Simulation summary

Crystal & Space group & System & Method & Result \\
\hline
Ba2ZrTiO6 & P4/mmm & initial symmetry Pmm2 & r²SCAN & density 6.130 g/cm³; mean distance to the nearest neighbour 2.187 Å; lattice constant a 5.784 Å; lattice constant c 4.127 Å; shortest distance from Ti to another atom 1.980 Å \\
FeCo2NiB4 & Pm & biaxial ε∥ = -4.5%, (100) plane & revPBE & calculated band gap 0.00 eV \\
SnGeS2 & Pmn21 & - & rev-vdW-DF2 & lattice constant a 3.848 Å; lattice constant b 10.88 Å; lattice constant c 4.334 Å; density 4.676 g/cm³; mean distance to the nearest neighbour 2.557 Å \\
Y6ScAlN8 & R-3m & - & r²SCAN & density 5.533 g/cm³; mean distance to the nearest neighbour 2.363 Å; lattice constant a 3.372 Å; lattice constant c 65.62 Å; mean distance from the Al site to its 6 nearest neighbours 2.239 Å \\
GeZnO2 & P4/nmm & - & rev-vdW-DF2 & density of states within about 0.2 eV of the Fermi level 0.144 states/eV per atom \\
WMoS2Se2 & Pm & -1% biaxial strain in the (001) plane & GFN1-xTB (tight binding) & volume 17.9 Å³ per atom \\
Si6C & R3m & -0.75% strain applied along the [11-20] axis & GGA-PBEsol & lattice constant a 3.622 Å; lattice constant c 63.45 Å; density 2.508 g/cm³; mean distance to the nearest neighbour 2.153 Å; shortest distance from Si to its first shell of neighbours 1.910 Å; longest distance from Si to its first shell of neighbours 2.341 Å \\
PtPd2NiGe4 & Pm & -4.5% biaxial strain in the (001) plane & PET-OMAD-S (machine-learned potential) & energy relative to the unstrained cell 38.34 meV/atom; mean in-plane stress, positive in tension -8.940 GPa \\